DFT results

| compound | symmetry | method | result |
|---|---|---|---|
| Co3Pt | I4/mmm | r²SCAN | density of states at the Fermi level with spin-orbit coupling 0.84 per eV per atom; atomisation energy per atom including spin-orbit effects 4.82 eV atom⁻¹ |
| Zr2BiAs | P63/mmc | r²SCAN | heat of formation -0.97 eV atom⁻¹ |